Simulation summary

When the reaction BCl3(g) + H* → BCl2* + HCl(g) (exchange with a surface group; the two bonds swap partners) at a surface Si atom on (110) face of silicon capped with hydrogen atoms (1.25 nm² supercell) is calculated with transition-state theory on RPBE//r2SCAN+rVV10 (remark: not checked against measurements), the log10 of the rate in s⁻¹ per unoccupied site for gas-phase reactant at 1 Torr crossing the barrier at 400 °C is -15.6, the log10 of the rate in s⁻¹ per unoccupied site for gas-phase reactant at 1 Torr crossing the barrier at 600 °C is -11.5, the log10 of the rate in s⁻¹ per unoccupied site for gas-phase reactant at 1 Torr crossing the barrier at 800 °C is -8.8 and the log10 of the rate in s⁻¹ per unoccupied site for gas-phase reactant at 1 Torr crossing the barrier at 1000 °C is -7.0. When the etch step (*O)3Si(CH3) + HF(g) → (*O)2SiF(CH3) + *OH (HF breaking the Si-O back bond) on a-SiO2 with 4.1 Si-CH3 groups/nm² (Si site with initial Si-O bond lengths of 1.62, 1.64 and 1.67 Å and Si-C of 1.85 Å, cleavage of the 1.62 Å bond, 1.45 nm² surface cell) is calculated with transition-state theory on r2SCAN+rVV10 (remark: this method missed its lab check on barriers; may include the release of crowding strain; one patch of a glass that a learned potential made; one site of one small amorphous model), the log10 of the forward rate per vacant site (s⁻¹) from the gas at a reactant partial pressure of 1 Torr and 25 °C is -9.0, the log10 of the forward rate per vacant site (s⁻¹) from the gas at a reactant partial pressure of 1 Torr and 250 °C is -4.1, the log10 of the forward rate per vacant site (s⁻¹) from the gas at a reactant partial pressure of 1 Torr and 600 °C is -1.5, the log₁₀[k(25 °C)/s⁻¹] for reaction from the adsorbed complex is -6.1, the log₁₀[k(250 °C)/s⁻¹] for reaction from the adsorbed complex is 1.5 and the log₁₀[k(600 °C)/s⁻¹] for reaction from the adsorbed complex is 5.5.